With r²SCAN, we obtain for rhombohedral Sn2Ru3NiMg2 in R3m, rhombohedral an enthalpy of formation of -0.19 eV atom⁻¹. With r²SCAN+rVV10, we obtain for rhombohedral LaCs2IO6 in R-3m, rhombohedral an enthalpy of formation of -1.85 eV atom⁻¹. With r²SCAN, we obtain for orthorhombic Al5Au2AgLa2 in Ibam, orthorhombic an enthalpy of formation of -0.69 eV atom⁻¹. Calculations on YBe2F7 in Cmmm with GGA-PBE yield an enthalpy of formation of -3.58 eV atom⁻¹. Calculations on trigonal MgLi2S2 in P-3m1, trigonal with r²SCAN yield an enthalpy of formation of -1.56 eV atom⁻¹. With r²SCAN, we obtain for orthorhombic Al5Sc2Y3B20 in Cmmm, orthorhombic an enthalpy of formation of -0.53 eV atom⁻¹. Calculations on Y3ScO6 in R-3 with GGA-PBE yield an enthalpy of formation of -3.57 eV atom⁻¹. Calculations on trigonal Ti2MgN in P-3m1, trigonal with r²SCAN yield an enthalpy of formation of -1.04 eV atom⁻¹. With r²SCAN, we obtain for orthorhombic CoFeP2 in Pmc2_1, orthorhombic an enthalpy of formation of -0.46 eV atom⁻¹. Calculations on trigonal Au3Ba2Ra4As3 in P-3m1, trigonal with r²SCAN+rVV10 yield an enthalpy of formation of -1.05 eV atom⁻¹. Calculations on rhombohedral Ti5Be6N9 in R-3m, rhombohedral with r²SCAN yield an enthalpy of formation of -1.52 eV atom⁻¹. With r²SCAN+U, we obtain for orthorhombic Fe3O4 (ferrosoferric oxide) in Imma, orthorhombic an enthalpy of formation of -1.65 eV atom⁻¹. In the lab, Fe3O4 (cubic, Fd-3m) shows a formation enthalpy of -1117 kJ/mol (293 K). With r²SCAN, we obtain for IrB in I41md an enthalpy of formation of -0.22 eV atom⁻¹. With r²SCAN+rVV10, we obtain for cubic GaNiV6 in Pm-3, cubic an enthalpy of formation of -0.19 eV atom⁻¹. Calculations on Rb4BiBr3 in P3121 with r²SCAN+rVV10 yield an enthalpy of formation of -1.55 eV atom⁻¹. With HSE, we obtain for rhombohedral Bi2PtPdLa2 in R3m, rhombohedral an enthalpy of formation of -1.23 eV atom⁻¹. With r²SCAN, we obtain for orthorhombic PtPb2O6 in Pnnm, orthorhombic an enthalpy of formation of -0.82 eV atom⁻¹. Calculations on monoclinic Ca2B6O11 (dicalcium hexaborate) in C2, monoclinic with GGA-PBE yield an enthalpy of formation of -2.55 eV atom⁻¹. In the lab, Ca2B6O11 (phase not stated) shows a formation enthalpy of -1290 kcal/mol (single crystal, 298 K). Calculations on orthorhombic HgAgSI in P2_12_12_1, orthorhombic with r²SCAN+rVV10 yield an enthalpy of formation of -0.26 eV atom⁻¹. With r²SCAN+U, we obtain for monoclinic Sn2MnLi3O7 in C2/c, monoclinic an enthalpy of formation of -2.04 eV atom⁻¹. Calculations on ErRhGe in Pnma with r²SCAN yield an enthalpy of formation of -1.08 eV atom⁻¹. Calculations on tetragonal Pt9Ru3Cr4 in I4/mmm, tetragonal with GGA-PBE yield an enthalpy of formation of -0.18 eV atom⁻¹. Calculations on rhombohedral P5I3O9 in R3m, rhombohedral with r²SCAN+D4 yield an enthalpy of formation of -1.54 eV atom⁻¹. With r²SCAN, we obtain for orthorhombic Pt2RhSrSi2 in Cmmm, orthorhombic an enthalpy of formation of -0.94 eV atom⁻¹.